Computed values

Task: estimate the r2SCAN result for Ba6 In1 Pd1 Rh1 (space group P312, #149).
Answer: (ρλ)_max (worst transport axis) 77.0 ×10⁻¹⁶ Ω m²